Formula & Symmetry & measured & Method & Modulus of rigidity [GPa] & E [GPa] \\
\hline
YCu2Te3 & C2/m & - & r2SCAN+rVV10 & 14 & 37 \\
IrSb$_3$ & No. 204 & - & r2SCAN+rVV10 & 70 & 173 \\
black P & No. 64 & Young's modulus = 46 GPa (black phosphorus, suspended few-layer flakes 4-30 nm thick, in high vacuum, AFM nanoindentation); P (white, I-43m): shear modulus = 1.77 GPa & r2SCAN+rVV10 & 22 & 55 \\
AcCu$_3$ & No. 194 & - & DFT-r2SCAN & 21 & 56 \\
Dy$_2$Cu$_3$Ga & No. 8 & - & DFT-r2SCAN & 27 & 73 \\
ScSiS$_3$ & No. 162 & - & DFT-r2SCAN & 15 & 38 \\
Sr$_2$Si$_3$ & No. 11 & - & DFT-r2SCAN & 35 & 85 \\
YPt$_8$P$_2$ & No. 12 & - & DFT-r2SCAN & 54 & 148 \\
NiOsSb4 & P21 & - & DFT-r2SCAN & 68 & 169 \\
alpha-CuV$_2$O$_6$ & No. 2 & - & r2SCAN+rVV10 & 52 & 131 \\
Ni$_2$HfSb & No. 194 & - & DFT-r2SCAN & 69 & 182 \\
SnGe7 & P-43m & - & r2SCAN+rVV10 & 48 & 116 \\
Au$_2$Bi$_3$Sb & No. 148 & - & r2SCAN+rVV10 & 22 & 61 \\
Y$_2$TiN$_3$ & No. 71 & - & DFT-PBEsol & 143 & 345 \\
Ti$_3$NbC$_2$ & No. 166 & - & DFT (LDA) & 60 & 162 \\
Y2Co15Ga2 & R-3m & - & DFT-r2SCAN & 62 & 164 \\
Ti6MnRu5 & Immm & - & DFT-r2SCAN & 113 & 290 \\
Ca$_3$Co$_2$V$_3$O$_{12}$ & No. 15 & - & r2SCAN+U & 55 & 144 \\
FePt$_7$N$_{16}$ & No. 148 & - & DFT-r2SCAN & 193 & 478 \\
SrZnAsF & P4/nmm & - & DFT-r2SCAN & 34 & 87 \\
NdGaSb$_2$ & No. 122 & - & DFT-r2SCAN & 36 & 91 \\
spinel MnFe2O4 & Fd-3m & - & r2SCAN+U & 65 & 173 \\
AgCuZnGeTe4 & I-4 & - & r2SCAN+rVV10 & 21 & 57 \\
La5Sn4 & Pnma & - & DFT-r2SCAN & 23 & 60 \\